{"formula": "gas-phase reaction GaMe2(SiMe3) → GaMe2 + SiMe3", "xc": "PBE0-D3(BJ)", "Ga-Si distance to the leaving ligand in the reactant [Å]": 2.415, "total Wiberg-Mayer bond order to the leaving ligand": 0.90, "relaxed force constant of the bond that breaks [N/m]": 130, "Bader charge on the leaving ligand in the reactant [e]": -0.06, "electronic dissociation energy to unrelaxed fragments [kJ/mol]": 284}